First-principles data

| formula | theory | remark | DC dielectric constant |
|---|---|---|---|
| a-La0.51Si0.4Al0.09O1.7 | r²SCAN | a learned potential made the glass | 14.4 |
| amorphous Si78Ge16Al6 oxide | r²SCAN | a learned potential made the glass | 4.35 |
| a-Ta0.51Ba0.23Si0.15Zr0.11O2.02 | r²SCAN | a learned potential made the glass | 14.1 |
| a-SiH (atomic ratio Si:H = 51:49, ρ = 1.801 g/cm³) | r²SCAN | a learned potential made the glass | 8.49 |
| a-SiNH (atomic ratio Si:N:H = 38:30:32, ρ = 1.903 g/cm³) | r²SCAN | a learned potential made the glass | 6.14 |
| amorphous lanthanum magnesium strontium oxynitride (La0.8Mg0.12Sr0.08O1.278N0.082) | r²SCAN | a learned potential made the glass | 25.5 |
| a-ZrTiOx (Zr:Ti = 67:33) | r²SCAN | a learned potential made the glass | 25.4 |
| a-Hf0.81Ta0.12Al0.07Ox | r²SCAN | a learned potential made the glass | 18.5 |
| amorphous silicon aluminum oxynitride (Si0.89Al0.11O0.759N0.79) | r²SCAN | a learned potential made the glass | 6.87 |
| Si0.4C0.6:H glass (10 at.% H, 2.649 g/cm3) | r²SCAN | a learned potential made the glass | 11.0 |
| a-Hf0.59Ta0.34Ba0.07O2.1 | r²SCAN | a learned potential made the glass | 17.5 |
| a-Ga0.5Hf0.5O1.75 | r²SCAN | a learned potential made the glass | 14.4 |
| amorphous silicon boron oxynitride (Si0.91B0.09O1.19N0.51) | r²SCAN | a learned potential made the glass | 4.97 |
| a-In0.42Sn0.4Ge0.18O1.79 | r²SCAN | a learned potential made the glass | 15.9 |
| amorphous silicon zirconium yttrium oxynitride (Si0.71Zr0.24Y0.05O0.556N0.946) | r²SCAN | a learned potential made the glass | 11.6 |
| amorphous In67Zn28Sn5 oxide | r²SCAN | a learned potential made the glass | 15.4 |
| a-Ge0.4Se0.36As0.24 | r²SCAN | a learned potential made the glass | 16.5 |
| a-HfTeOx (Hf:Te = 91:9) | r²SCAN | a learned potential made the glass | 17.8 |
| a-La0.66Si0.19Zr0.15O1.67 | r²SCAN | a learned potential made the glass | 20.2 |
| a-SiH (atomic ratio Si:H = 73:27, ρ = 2.090 g/cm³) | r²SCAN | a learned potential made the glass | 12.2 |
| a-Y0.74Hf0.14Al0.12O1.57 | r²SCAN | a learned potential made the glass | 17.9 |
| a-Si0.68Zr0.2Al0.07Sr0.05O1.91 | r²SCAN | a learned potential made the glass | 6.68 |
| a-Sn0.5Si0.3Hf0.14In0.06O1.97 | r²SCAN | a learned potential made the glass | 10.9 |
| a-B0.58Na0.3Ba0.12O1.14 | r²SCAN | a learned potential made the glass | 6.82 |
| amorphous Y61Zr39 oxide | r²SCAN | a learned potential made the glass | 18.8 |
| a-Te0.44Si0.41Sb0.15 | r²SCAN | a learned potential made the glass | 16.3 |
| a-In0.7Zn0.13Ge0.11Al0.06O1.49 | r²SCAN | a learned potential made the glass | 14.9 |
| a-Sn0.65Si0.25In0.1O1.95 | r²SCAN | a learned potential made the glass | 11.5 |
| tantalum silicon strontium oxide glass (Si/(Ta+Si+Sr) = 0.25, Sr/(Ta+Si+Sr) = 0.08) | r²SCAN | a learned potential made the glass | 13.2 |
| amorphous silicon calcium oxynitride (Si0.71Ca0.29O0.437N0.849) | r²SCAN | a learned potential made the glass | 10.3 |
| a-Hf0.5Al0.25La0.2Ta0.05O1.8 | r²SCAN | a learned potential made the glass | 18.8 |
| a-SiCNH (atomic ratio Si:C:N:H = 10:56:8:26, ρ = 2.795 g/cm³) | r²SCAN | a learned potential made the glass | 10.8 |